r²SCAN run on Co3Pd7 [C2/m] finished: formation energy = 0.01 eV/atom